| Compound | Case | Functional | Remark | Result |
|---|---|---|---|---|
| indium zinc oxide (amorphous, 2 In per 1 Zn) | In atom (bonded to 5 O; 3.52 Å from the defect) at an O vacancy (charge +2; the missing O was bonded to 2 In and 2 Zn; nearest metals Zn at 2.1 Å, In at 2.4 Å, Zn at 2.5 Å, In at 2.7 Å and In at 3.2 Å) | r²SCAN | not checked against measurements; a learned potential made the glass; without the cell's charged background, about 0.2 eV higher per unit of positive charge; with the core hole its sign may differ | initial-state ΔBE(In 1s) vs. the In mean in the defect-free film 0.06 eV; initial-state In 1s core-level binding energy shift relative to the same atom in the defect-free structure 0.08 eV |
| reaction Mo((CH3)3CN)2(N(CH3)2)2(g) + 2 SiH2Cl2(g) → MoSi2(s) + 2 CH3C(CH2)CH3(g) + 2 CH3NCH2(g) + 2 H2(g) + N2(g) + 4 HCl(g) | - | r²SCAN+rVV10//rev-vdW-DF2 | this method missed its lab check, putting depositions too far uphill | ΔEel for the reaction 5.86 eV; free energy of reaction, ΔGr, at 200 °C and a partial pressure of 1 bar for each gas -0.25 eV; free energy of reaction, ΔGr, at 300 °C and a partial pressure of 1 bar for each gas -1.36 eV; free energy of reaction, ΔGr, at 400 °C and a partial pressure of 1 bar for each gas -2.46 eV |
| the reaction Ru(C2H4)F4* → RuF4* + C2H4* on Al/Ru-terminated RuAl(110) | - | rev-vdW-DF2 | this method missed its lab check; only an estimate, as no saddle converged | forward barrier Ea,fwd, referenced to the adsorbed reactant 0.64 eV |
| glassy GeSe₂ | reaction Se-Se + H2S → Se-SH + H-Se of one molecule with one Se-Se bond, at one 2.36 Å bond picked as typical, with the attacked Se bonded to 1 Ge and 1 Se, and the leaving Se to 1 Se and 1 Ge at an angle of 101° to the bond, before the molecule comes | r²SCAN+rVV10 | a learned potential made the glass | net charge on the attacked Se by Bader partitioning -0.23 e; net atomic charge of the leaving Se from Bader analysis -0.23 e |